Fe13Ge3 (space group Pm-3m) | PBEsol+DMFT | max. long-lived d moment (PM state): 2.415 μB | instantaneous d-shell moment (maximum over sites): 2.647 μB